formula, space group, case, method, Bader charge of Mo [e], magnetic moment of Mo [μB], relaxation volume [Å³], shortest Mo-C distance [Å], shortest Mo-W distance [Å]
ditungsten carbide (W2C), P-31m, interstitial molybdenum atom, r2SCAN, 0.57, 0.0, 16.1, 2.18, 2.37